First-principles data

Compound & Symmetry & Theory & Density of states at the Fermi energy [per eV per atom] \\
\hline
ZrMoC2 & R-3m & DFT (r2SCAN) & 0.31 \\
A7 P & - & r²SCAN+rVV10 & 0.13 \\